Si_C substitutional defect near the SiO2-on-4H-SiC polar-face interfaces (model 3), in 4H-SiC, 0.7 Å from Si-face SiO2/4H-SiC(0001) interface 1, site coordinated by 4 Si | DFT-HSE06 (remark: one site in one model; a metastable level; this method missed its lab check) | vertical level above valence band of 4H-SiC (charge +1 to 0): 0.46 eV | relaxation energy after the vertical transition (charge +1 to 0): 0.46 eV | mass-weighted displacement ΔQ between the charge states (+1/0): 1.2 amu^½ Å